Calculated properties

CuAuCa₄ [I422] | DFT (LDA) | density of states within about 0.2 eV of the Fermi level 0.745 states/eV per atom
Cu2ZnSiS4 [Pc], +0.75% biaxial strain in the (001) plane | DFT (r2SCAN) (remark: without LO-TO splitting) | highest zone-center phonon 504 cm⁻¹
GaBa₃N₃ [P6₃/m] | DFT (r2SCAN) | lowest optical phonon at the zone centre (negative if imaginary) 67.15 cm⁻¹ | mean lattice thermal conductivity at 300 K 2.382 W/(m K) | lattice thermal conductivity across the c axis at 300 K 1.873 W/(m K) | lattice thermal conductivity along the c axis at 300 K 3.400 W/(m K) | mean lattice thermal conductivity at 300 K with a single isotope of each element 2.387 W/(m K)
Y₄CNS₂ [P2/m] | DFT-PBEsol | bulk modulus 122 GPa